a free-standing (100) film of 8 cation layers cut from tetragonal (P42/nmc) ZrO2, indexed on a 3.6 × 3.6 × 5.2 Å cell, with 3 × (O replaced by 2 F) on each face per 37 Å² cell; PBEsol on r²SCAN+rVV10 geometries (remark: not checked against measurements; it may have no barrier to the lower form; rough, as the bare film leaves this phase; only metastable); substitution energy per O replaced with 2 F, relative to the clean slab, with HF as reactant and H2O as by-product (negative if exothermic): -1.516 eV
slab model of the orthorhombic Pca21 Hf0.5Zr0.5O2 (011) surface (free-standing, 8 cation layers), polar c axis, alternating Hf and Zr planes, 1×2 supercell, 1 OH⁻ adsorbed on the positive surface and 1 H⁺ on the negative surface per 75 Å² cell; LDA on r²SCAN+rVV10 geometries (remark: not checked against measurements; includes the effect of the field from its faces' net charge; rough, as the bare film leaves this phase); H2O adsorption energy per pair of charges placed on the faces, relative to the clean slab (negative if exothermic): 0.274 eV